{"formula": "Mg4Pd6SnPb", "sg": "C2/m", "xc": "r²SCAN+rVV10+SOC", "remark": "doubtful: it includes the strain energy of another functional's geometry", "E_mix (ref. Mg2Pd3Sn and Mg2Pd3Pb, both P-3m1) [meV atom⁻¹]": -0.662}